Calculated properties

Crystal & Symmetry & Functional & Result \\
\hline
Zn$_{4}$Ru$_{2}$Y$_{3}$ & #12 & r2SCAN meta-GGA & θ$_{D}$ from the mean sound velocity 241.5 K \\
PIN & #225 & DD-r2SCANH & computed VBM–CBM gap 4.01 eV \\
PtLaSbO$_{6}$ & #163 & HSE06 hybrid DFT & V/N 13.8 Å3/atom \\
Al$_{3}$RhMg$_{2}$ & #166 & HSE06 hybrid DFT & ΔE$_{f}$ -0.51 eV atom⁻¹ \\